crystal & symmetry & case & theory & remark & log10 of the vacancies per host atom needed to trap half of the B (100 °C) & log10 of the vacancies per host atom needed to trap half of the B (400 °C) & log10 of the vacancies per host atom needed to trap half of the B (800 °C) \\
\hline
Ti2N & P42/mnm & B trapped at a vacancy of Ti & r2SCAN & not checked against measurements & -3.3 & -1.8 & -1.1 \\